DFT results

- XeF₂ on the clean Ta-terminated (0001) surface of θ-TaN, coverage 1.12 per nm², reacted: split into Xe (on Ta) and 2 × F (on Ta), 2 Xe-F bonds opened: r2SCAN+rVV10 (remark: the surface is metastable, as it has a lower form) closest bonding distance of adsorbate Xe to surface Ta 3.50 angstrom, closest bonding distance of adsorbate F to surface Ta 2.18 angstrom